| Formula | Space group | Theory | Result | expt. |
|---|---|---|---|---|
| CuPt-ordered InGaP2 | - | DFT-HSE06 | formation energy -0.39 eV/atom | - |
| UC2Te | C2/m | DFT-r2SCAN | largest atomic moment 2.57 μB; magnetisation 0.00 T; size of the spin polarisation at Fermi level 0.0 % | - |
| Ca2VO4 | I41/amd | r2SCAN+U | formation energy -2.91 eV/atom | - |
| SrBi2S4 | Pnma | DFT-r2SCAN | electronic permittivity by r2SCAN 9.22 | - |
| BaHfF6 | Cmme | DFT-HSE06 | theoretical least direct gap 9.49 eV; density 5.92 g/cm³; energy above competing phases -3 meV/atom | - |
| lakargiite (CaZrO3) | - | DFT-r2SCAN | density 4.62 g/cm³; energy above competing phases -20 meV/atom; cohesive energy 6.85 eV/atom | density 4.621 g/cm³ (perovskite type, X-ray cell volume) |
| CaCrF4 | P-1 | r2SCAN+U | volume 14.3 Å³/atom | - |
| Na2PdH4 | I4/mmm | DFT-r2SCAN | density 2.87 g/cm³; cohesive energy 2.54 eV/atom | - |
| Be(BF4)2 | P4/ncc | DFT-HSE06 | theoretical band gap 10.85 eV | - |
| PbMg2I6 | P-31m | HSE06+D3 | magnetic moment 0.00 μB/atom | - |
| KCu2F7 | I4/mmm | DFT-r2SCAN | magnetic moment 0.00 μB/atom | - |
| LuMoO4(IO3) | P-1 | r2SCAN+D4 | density 5.55 g/cm³ | - |
| ZrPCl | P63mc | DFT-PBE | density 3.11 g/cm³; energy above competing phases 340 meV/atom; cohesive energy 4.87 eV/atom | - |
| Rb2BiTaO6 | Fm-3m | r2SCANh | volume 13.8 Å³/atom | - |
| RbCdF3 | P4/mbm | r2SCAN+rVV10 | theoretical band gap 3.92 eV | - |
| Al5Cr3O12 | P1 | r2SCAN+U | density 4.46 g/cm³; energy above competing phases 18 meV/atom | - |